According to PBE0@PBE, the (010) surface of BaGa2As2 (space group P21/c) (20.2 Å film) has an ionization energy of 4.9 eV.
According to PET-MAD-S 1.6 (machine-learned potential), cubic ThSc<sub>3</sub>As<sub>4</sub> (space group Pm-3m) has a formation energy of -1.5 eV per atom.